Simulation summary

With r2SCAN, we obtain for Pb2LaBiO6 (No. 12) (remark: doubtful: two programs disagree under PBEsol) a transverse speed of sound in a polycrystal of 2.155 km/s and an elastic Debye temperature of 281.3 K. Calculations on Fe3PtPdNi7 (Fmmm) (Fmmm order with 100% unlike pairs) with EAM (force field) yield a transverse speed of sound in a polycrystal of 2.389 km/s and an elastic Debye temperature of 353.0 K. Calculations on Mn2Co4AlSi (No. 166) with PBEsol yield a transverse speed of sound in a polycrystal of 3.941 km/s and an elastic Debye temperature of 589.2 K. With PBEsol, we obtain for Sr2NiO3F (No. 129) a transverse speed of sound in a polycrystal of 3.145 km/s and an elastic Debye temperature of 444.2 K. With PBEsol, we obtain for Rb3SiTe3 (No. 12) a transverse speed of sound in a polycrystal of 1.455 km/s and an elastic Debye temperature of 140.8 K. With PET-OMat-S (machine-learned potential), we obtain for Mg2ZrTaN4 (Imma) (Imma order with 62% unlike pairs) a transverse speed of sound in a polycrystal of 4.590 km/s and an elastic Debye temperature of 682.7 K. With PET-OMat-S (machine-learned potential), we obtain for CaYSe2 (Imma) a transverse speed of sound in a polycrystal of 2.740 km/s and an elastic Debye temperature of 310.0 K. With PBEsol, we obtain for Ni4Ag5Cu (No. 123) a transverse speed of sound in a polycrystal of 2.236 km/s and an elastic Debye temperature of 314.0 K. Calculations on GaBN2 (No. 156) with PBEsol yield a transverse speed of sound in a polycrystal of 5.125 km/s and an elastic Debye temperature of 829.7 K. Calculations on UAg2Si2 (No. 139) with PBEsol yield a transverse speed of sound in a polycrystal of 2.285 km/s and an elastic Debye temperature of 292.7 K. Calculations on Sr3MnFeO7 (No. 65) with SevenNet-l3i5 (machine-learned potential) yield a transverse speed of sound in a polycrystal of 3.239 km/s and an elastic Debye temperature of 458.1 K. With PBEsol, we obtain for BaSr2MgTe4 (P2/m) a transverse speed of sound in a polycrystal of 1.996 km/s and an elastic Debye temperature of 201.7 K. With PBEsol, we obtain for Cd3Be2S5 (No. 44) a transverse speed of sound in a polycrystal of 2.581 km/s and an elastic Debye temperature of 317.7 K. With PBEsol, we obtain for Ti2Cd (No. 194) a transverse speed of sound in a polycrystal of 2.552 km/s and an elastic Debye temperature of 325.6 K. With PBEsol, we obtain for LiAg2VS3Se (No. 8) a transverse speed of sound in a polycrystal of 1.503 km/s and an elastic Debye temperature of 169.8 K. Calculations on Ag2CdGeTe3S (No. 8) (Cm ordering, 50% unlike pairs) with PET-OMat-S (machine-learned potential) yield a transverse speed of sound in a polycrystal of 1.540 km/s and an elastic Debye temperature of 164.8 K. Calculations on RuP (No. 71) with HSE06 yield a transverse speed of sound in a polycrystal of 2.145 km/s and an elastic Debye temperature of 306.1 K. With r2SCAN, we obtain for KLiPb2S3 (No. 8) a transverse speed of sound in a polycrystal of 1.179 km/s and an elastic Debye temperature of 124.8 K. With PBEsol, we obtain for ordered FeSn0.5Si0.5 (No. 123) a transverse speed of sound in a polycrystal of 2.863 km/s and an elastic Debye temperature of 412.4 K. Calculations on Ru2PdNiSiGe3 (No. 1) (P1 ordering, 50% unlike pairs) with PET-OMat-S (machine-learned potential) yield a transverse speed of sound in a polycrystal of 2.716 km/s and an elastic Debye temperature of 369.2 K. Calculations on SiO2 (No. 12) with PBEsol yield a transverse speed of sound in a polycrystal of 6.151 km/s and an elastic Debye temperature of 1005 K. As measured, SiO2 (amorphous) has a transverse speed of sound of 3.75 km/s (approximate). As measured, SiO2 (phase not stated) has a Debye temperature of 586 K (single crystal). Calculations on NbRu2Al (No. 221) with PET-OMat-S (machine-learned potential) yield a transverse speed of sound in a polycrystal of 3.400 km/s and an elastic Debye temperature of 459.0 K. With HSE06, we obtain for CaCd2S3 (No. 12) a transverse speed of sound in a polycrystal of 2.675 km/s and an elastic Debye temperature of 321.2 K. With r2SCAN, we obtain for Rb2LiInH6 (No. 225) a transverse speed of sound in a polycrystal of 2.435 km/s and an elastic Debye temperature of 329.2 K.